According to r2SCAN+rVV10, SiO2(100) (P4_32_12) on a rhombohedral Bi2Te2Se(0001) substrate has an interface separation energy of 0.867 J m-2, a shortest interfacial contact distance of 2.16 Å and an interface dipole of 1.37 eV.